First-principles data

chromium carbide CrC (space group P-6m2), on the lattice of WC by PBEsol → polycrystalline shear wave velocity 4.954 km/s, Debye temperature derived from elastic moduli 737.5 K
MnNiSeTe (space group P3m1) by PET-OMat-S (machine-learned potential) → cell volume per atom 18.8 Å³ per atom
AcH2 (space group Fm-3m), -1.5% uniaxial strain along [111] by PBEsol → calculated E_gap 0.00 eV
B2 AuZn (space group Pm-3m) by PBEsol → theoretical density 14.21 g/cm^3, average nearest-neighbor distance 2.710 Å, unit-cell parameter a 3.130 Å, minimum nearest-neighbour distance for Au 2.710 Å [measured: a = 3.146 Å (B2 (CsCl type))]
indium gallium oxide In5Ga3O12 (space group P1), -1% biaxial strain in the (001) plane by LDA → calculated E_gap 0.98 eV
wurtzite CdSe (space group P6_3mc), +0.8% biaxial strain in the (0001) plane by PBEsol (remark: without LO-TO splitting) → highest Γ-point phonon frequency 183 cm-1
tantalum niobium nitride TaNb7N8 (space group Fmm2) by LDA → heat of formation -1.79 eV/atom
Al3P2As (space group P3m1) by GFN1-xTB (tight binding) → G_H 34.44 GPa, Young's modulus (Voigt–Reuss–Hill average) 88.65 GPa, stiffness matrix element C11 123.4 GPa, stiffness matrix element C12 46.51 GPa, stiffness matrix element C13 38.39 GPa, stiffness matrix element C33 131.3 GPa
tantalum niobium phosphide TaNbP2 (space group P3m1) by PBEsol → cell volume per atom 18.8 Å³ per atom
rock-salt LiH, -0.8% uniaxial strain along [111] by TPSS → calculated E_gap 3.46 eV
Cd5S2Se2Te (space group R3m) by PET-OMat-S (machine-learned potential) → heat of formation -0.58 eV/atom
samarium manganese silicide SmMn2Si2 (space group I4/mmm) by MACE-MPA-0 (machine-learned potential) → cell volume per atom 16.3 Å³ per atom